{"formula": "monoclinic ZrO2", "sg": "P21/c", "case": "Ga on Zr's site next to N on O's site, charge +1, spin 1/2, on the O site with 3 Zr at a mean 2.09 Å, about C1 symmetry, nucleus: Zr with 7 O at 2.01 to 2.38 Å and 1 N at 2.95 Å, 2.95 Å from the atom with the most spin", "xc": "PBEsol on HSE06 geometries", "remark": "this charge is never the stable one; the isotropic part is numerically unsure by about 3 MHz; the isotropic part lacks core polarization", "isotropic ⁹¹Zr hyperfine coupling a [MHz]": -6.52}